DFT results

YPd6Si (P4/mmm, #123) by GGA-PBEsol → D(E) averaged from about 0.2 eV below to about 0.2 eV above E_F 0.409 states/eV per atom, Voigt–Reuss–Hill shear modulus 48.18 GPa, Young's modulus (Voigt–Reuss–Hill average) 132.0 GPa, C11 196.4 GPa, C12 159.7 GPa, C13 146.5 GPa
CsPb2F5 (I4/mmm, #139) by rev-vdW-DF2 → ΔH_f -2.59 eV/atom
La2Y2O4TeSe (Amm2, #38), (001) biaxial strain, ε = +1% by MACE-MPA-0+D3(BJ) (machine-learned potential) → strain energy 2.298 meV/atom, mean in-plane stress σ_∥ (positive = tensile) 1.853 GPa
TaInSe2 (P-6m2, #187) by GGA-PBEsol → basal-plane ρλ 21.89 10⁻¹⁶ Ω m², ρλ along the c-axis 32.92 10⁻¹⁶ Ω m²